{"compound": "cubic FeF3", "space_group": "Pm-3m", "method": "DFT (HSE06)", "HSE06 starting-point band gap for G0W0 [eV]": 5.57}